First-principles data

amorphous Ga-Zn-O with Ga:Zn = 5:1, H atom (neighbours Ga at 1.67 Å (which has 3 O), Ga at 1.73 Å (3 O); nearest O at 2.73 and 2.80 Å) at an O vacancy holding two H (charge +2; as one H on metal and a hydroxyl; the missing O was bonded to 3 Ga; nearest metals Ga at 1.8 Å, Ga at 1.8 Å, Ga at 2.5 Å, Ga at 3.3 Å and Ga at 3.4 Å) by r2SCAN (remark: such values missed their lab check, which had only other elements; a learned potential made the glass) => nuclear quadrupole coupling constant C_Q of ²H 0.077 MHz, electric-field-gradient (EFG) asymmetry η 0.24
CH3CH(CH3)NCCH3 adsorbed on Co/Si-terminated CoSi2(110) by rev-vdW-DF2 => Bader charge on the adsorbate (net) -0.94 e, ΔΦ<sub>ads</sub> at an area of 1.21 nm² per adsorbate -1.05 eV, highest harmonic vibrational frequency of the adsorbate 3022 cm⁻¹
rearranged form of amorphous Al2O3 with OH, then modified (added HF: 7.2 per nm²), recoil ejection of AlF2 from the surface, kick along the outward normal to the group AlF2 as a whole, which has 1 Al-O and 2 Al-F bonds to the surface and whose Al lies 1.99 Å below the highest atom, 1.11 nm² cell at 0 K, one trajectory after a recoil of 11.28 eV, the departing fragment being the kicked atoms with any ligands that hung on them, less any that have broken away by r²SCAN molecular dynamics (remark: may be off, as the trajectory didn't conserve energy well; a learned potential made the glass) => E<sub>⊥</sub> of the departing fragment at 104.8 fs 1.98 eV, E<sub>⊥</sub> of the departing fragment at 125.8 fs 1.56 eV, E<sub>⊥</sub> of the departing fragment at 149.8 fs 1.60 eV, E<sub>⊥</sub> of the departing fragment at 173.54 fs 1.41 eV
AlHCp adsorbed on Al-terminated NiAl(100) by rev-vdW-DF2 (remark: this method missed its lab check; an adsorbate's ring lies on the surface, and has nearly left its metal) => formation energy referenced to solid Al and gas-phase CH<sub>4</sub> and H<sub>2</sub> 3.59 eV
single vanadium adatom on 4H-SiC(0001) bearing one H on each top Si atom by r²SCAN+rVV10 (remark: this method missed its lab check on metal adatoms) => adatom binding energy relative to the free atom (negative = bound) -1.071 eV
an extra N atom in amorphous Ta50N32O18, in one cell, at the highest saddle of the easiest endless path, with nearby atoms Ta 1.95, Ta 1.96, Ta 2.02, Ta 2.15 Å away, without zero-point energy by PBEsol on rescaled r²SCAN geometries (remark: not checked against measurements; a site's energy may be too low, if the glass itself settled; a most stable site has a host atom moved to another place, and a lower one may have been missed; exchange with the host's own atoms wasn't searched, and may be easier; for H in metallic glasses such barriers are mostly above the measured ones; a learned potential made the glass) => energy barrier to diffusion E<sub>diff</sub> 2.91 eV
bare amorphous HfO2, ligand transfer O* + SOCl2 → O-SOCl* + Cl*, which hands Cl to a top Hf atom (originally bonded to 5 O), 1.19 nm² cell by ωB97M-V//r²SCAN+rVV10 (remark: not checked against measurements; one patch of a glass that a learned potential made; other bonds change too) => reaction energy relative to the separated reactants -3.86 eV
LaCl3(10-10), reaction La* + 3 Cl* + 2 PEt3(g) → La vacancy + LaCl3(PEt3)2(g) at a top La atom (originally bonded to 8 Cl), 1.96 nm² cell by r²SCAN+rVV10 (remark: not checked against measurements) => total reaction energy per atom removed 2.57 eV
amorphous In-Zn-O with In:Zn = 1:1, O atom (neighbours Zn at 1.85 Å (which has 3 O), Zn at 2.01 Å (4 O), Zn at 2.07 Å (4 O), In at 2.09 Å (5 O); 3.67 Å from the defect) at an O vacancy (charge +2; the missing O was bonded to 1 In and 2 Zn; nearest metals Zn at 2.0 Å, In at 2.1 Å, Zn at 2.4 Å, Zn at 3.4 Å and Zn at 3.4 Å), broadening of 1 eV, energy axis shifted so the ZnO peak matches experiment by LAK with a full core hole on r²SCAN geometries (remark: such values missed their lab check; a learned potential made the glass; includes a lasting rearrangement of the glass) => photon energy at which the O K-edge absorption cross section first reaches 0.25 Mb 531.57 eV, normalized first moment of the O K-edge XAS spectrum over 528–548 eV 538.67 eV, O K-edge XAS peak position (1st of 4 peaks) 532.7 eV, O K-edge absorption peak energy (2nd of 4 peaks) 534.0 eV, hν at O K-edge XAS peak 3 of 4 536.4 eV, oxygen K-edge absorption peak energy (4th of 4 peaks) 545.6 eV
otherwise clean Si(111)-2×2 with adatoms, reaction Br* + H* → HBr(g) (recombinative desorption) at an adatom and the nearest rest atom (Ge-Br and Ge-H), calculated in a cell of 1.54 square nanometers by RPBE//r²SCAN+rVV10 (remark: not checked against measurements) => energy of reaction including desorption of the gaseous product 1.37 eV
Al<sub>0.75</sub>Sc<sub>0.25</sub>N in the zinc blende structure with P on 4.17% of anion sites, zero pressure, one Al<sub>36</sub>Sc<sub>12</sub>P<sub>2</sub>N<sub>46</sub> SQS by r²SCAN+rVV10 (remark: not checked against measurements) => E − E<sub>wz</sub> 102.6 meV per formula unit
a single Sb adatom at a B step (with a triangular microfacet) of Hf(0001) by PBEsol => relative energy of the lower-edge step site (terrace = 0) -0.782 eV